{"formula": "Mg₄CoPt₃Sb₄", "sg": "P4̄3m", "xc": "HSE", "formation energy [eV per atom]": -0.6}
{"formula": "MgNiZn", "sg": "Imma", "xc": "r²SCAN", "volume [Å³ per atom]": 14}
{"formula": "ScZr₂Al", "sg": "P4/mmm", "xc": "HSE12", "remark": "doubtful", "mean Fermi velocity [10⁵ m/s]": 3.180}
{"formula": "V₄Ge₃Sn", "sg": "R3m", "xc": "PET-OMat-S (machine-learned potential)", "remark": "without LO-TO splitting", "highest zone-center phonon frequency [cm⁻¹]": 303}